BSE on r2SCAN run on InN4PZn2 (space group Pmn21) finished: linear dichroism of the N K edge = 2.12 Mb, depth of the N K edge's first peak under the conduction band by the Bethe-Salpeter equation = -3.0 eV